| Compound | Space group | System | Method | Result |
|---|---|---|---|---|
| c-boron nitride | - | complex of a missing boron atom and carbon incorporated on the nitrogen sublattice, charge -1, spin 1/2, about Cs symmetry, nucleus: N with 3 B at 1.50 to 1.52 Å, with the most spin, mean of 2 alike | PBEsol on HSE06 geometries | ¹⁴N isotropic hyperfine coupling constant 32.5 MHz; axial part b of the ¹⁴N hyperfine interaction (A∥ = a_iso + 2b) 19.6 MHz; ¹⁴N NQCC 0.59 MHz; atomic spin population (Voronoi partitioning) 0.372 electrons |
| wurtzite GaN | P63mc | Li on Ga's site next to Sn on Ga's site, charge 0, spin 1/2, about C1 symmetry, nucleus: N with 4 Ga at 1.95 Å, 2.99 Å from the atom with the most spin | DD-PBE0 on HSE06 geometries | ¹⁴N isotropic hyperfine coupling constant 3.70 MHz; axial part b of the ¹⁴N hyperfine interaction (A∥ = a_iso + 2b) 2.83 MHz; ¹⁴N NQCC 0.21 MHz; atomic spin population (Voronoi partitioning) 0.050 electrons |
| aluminum nitride | - | ruthenium incorporated on the aluminum sublattice, charge 0, spin 1/2, about C1 symmetry, nucleus: N with 3 Al at 1.84 to 1.88 Å and 1 Ru at 2.02 Å, 2.02 Å from the atom with the most spin, the higher in isotropic coupling's size of 2 such | PBEsol on HSE06 geometries | ¹⁴N isotropic hyperfine coupling constant 7.11 MHz; axial part b of the ¹⁴N hyperfine interaction (A∥ = a_iso + 2b) 4.38 MHz; ¹⁴N NQCC -0.96 MHz; atomic spin population (Voronoi partitioning) 0.084 electrons |
| beta-Si3N4 | P63/m | Mg on Si's site next to P on Si's site, charge +1, spin 1, about C1 symmetry, nucleus: N with 2 Si at 1.74 Å and 1 Mg at 1.98 Å, with the most spin | HSE06 | ¹⁴N isotropic hyperfine coupling constant 11.7 MHz; axial part b of the ¹⁴N hyperfine interaction (A∥ = a_iso + 2b) 18.0 MHz; ¹⁴N NQCC 5.06 MHz; asymmetry parameter η 0.68; atomic spin population (Voronoi partitioning) 0.747 electrons; PAW-sphere s spin population of the atom 0.018 electrons |